- amorphous In-Ga-Zn-O (In:Ga:Zn = 4:1:1), Ga atom (bonded to 4 O; 2.81 Å from the defect) at an O vacancy holding two H (charge 0; as two H on metals; the missing O was bonded to 3 In and 1 Ga; nearest metals In at 2.2 Å, In at 2.2 Å, In at 2.2 Å, Ga at 2.3 Å and In at 3.1 Å): HSE06 on r2SCAN geometries (remark: such values missed their lab check; a learned potential made the glass) ⁷¹Ga QCC (C_Q) 13.1 MHz
- amorphous InGaZnO4 (cooled at 3 K/ps), Ga atom (bonded to 4 O at 1.83 to 1.86 Å) (the higher in coupling of 2 such), defect-free, quenched sample 7: r2SCAN (remark: such values missed their lab check; a learned potential made the glass) ⁷¹Ga QCC (C_Q) 12.8 MHz, asymmetry η_Q of the quadrupole coupling tensor 0.34